Ga-doped a-Ti0.33(Si,Ge)0.67/Si0.5Ge0.5 contact sample 4 (dopant on Si site 1, plane 5, coordination: 1 Ge + 3 Si) by DFT-r2SCAN → volume increase due to the dopant 1.93 Å³, energy remaining after the dopant is removed 0.00033 eV, size of the volume change retained after the dopant is taken out 0.19 Å³
Se for Si in plane 3 (site 2, with 3 Ge and 1 Si as neighbours) at a contact of amorphous Ti0.50(Si,Ge)0.50 on Si0.5Ge0.5, wide sample 3 by DFT-r2SCAN → volume increase due to the dopant 4.96 Å³, energy remaining after the dopant is removed 0.0016 eV, size of the volume change retained after the dopant is taken out 0.086 Å³
As for Si in plane 5 (site 1, with 3 Ge and 1 Si as neighbours) at a contact of amorphous Ti0.50(Si,Ge)0.50 on Si0.5Ge0.5, wide sample 4 by DFT-r2SCAN → volume increase due to the dopant 3.54 Å³, energy remaining after the dopant is removed 0.00024 eV, size of the volume change retained after the dopant is taken out 0.30 Å³
Ga_Si defect at film site 5 of Si/a-Ti0.50Si0.50 interface sample 1 (coordination environment: 5 Ti, 3 Si) by DFT-r2SCAN → volume increase due to the dopant 1.35 Å³, energy remaining after the dopant is removed 0.00034 eV, size of the volume change retained after the dopant is taken out 0.075 Å³
In_Si defect with 3 Ti and 2 Si in its coordination shell at site 5 in plane 1 of the Si/a-Ti0.50Si0.50 junction (wide sample 4) by DFT-r2SCAN → volume increase due to the dopant 10.2 Å³, energy remaining after the dopant is removed 0.00075 eV, size of the volume change retained after the dopant is taken out 0.037 Å³
P-for-Si substitution in layer 1 of a-Pt0.50Si0.50/Si interface sample 2 (site 3, NN: 2 Pt + 2 Si) by DFT-r2SCAN → volume increase due to the dopant 0.257 Å³, energy remaining after the dopant is removed 0.00024 eV, size of the volume change retained after the dopant is taken out 0.070 Å³
Sb_Si at the a-Pt0.50Si0.50/Si contact (plane 2, site 1, 4 Si neighbours, sample 1) by DFT-r2SCAN → volume increase due to the dopant 7.95 Å³, energy remaining after the dopant is removed 0.00087 eV, size of the volume change retained after the dopant is taken out 0.027 Å³
P for Ge in plane 3 (site 2, with 3 Ge and 1 Si as neighbours) at a contact of amorphous Ni0.50(Si,Ge)0.50 on Si0.5Ge0.5, sample 3 by DFT-r2SCAN → volume increase due to the dopant -2.57 Å³, energy remaining after the dopant is removed 0.00074 eV, size of the volume change retained after the dopant is taken out 0.26 Å³
Se-for-Si substitution in layer 1 of a-Ti0.50Si0.50/Si interface sample 13 (site 2, NN: 2 Ti + 3 Si) by DFT-r2SCAN → volume increase due to the dopant 11.2 Å³, energy remaining after the dopant is removed -0.00037 eV, size of the volume change retained after the dopant is taken out 0.32 Å³
P_Si defect at film site 1 of Si/a-Ni0.50Si0.50 interface sample 3 (coordination environment: 1 Ni, 3 Si) by DFT-r2SCAN → volume increase due to the dopant 0.730 Å³, energy remaining after the dopant is removed 0.0013 eV, size of the volume change retained after the dopant is taken out 0.34 Å³
Sn-doped a-Ti0.33(Si,Ge)0.67/Si0.5Ge0.5 contact sample 4 (dopant on Si site 1, plane 3, coordination: 3 Ge + 1 Si) by DFT-r2SCAN → volume increase due to the dopant 7.09 Å³, energy remaining after the dopant is removed 0.00047 eV, size of the volume change retained after the dopant is taken out 0.082 Å³
Sb_Si at the a-Ni0.50Si0.50/Si contact (plane 2, site 1, 4 Si neighbours, sample 3) by DFT-r2SCAN → volume increase due to the dopant 7.97 Å³, energy remaining after the dopant is removed 0.0010 eV, size of the volume change retained after the dopant is taken out 0.34 Å³